crystal & symmetry & theory & E_f [eV atom⁻¹] \\
\hline
Pt3 Y2 Zn1 & P6₃/mmc, No. 194 & r2SCAN & -1.12 \\
Co1 Sc2 Sn6 & Cmmm, No. 65 & r2SCAN & -0.29 \\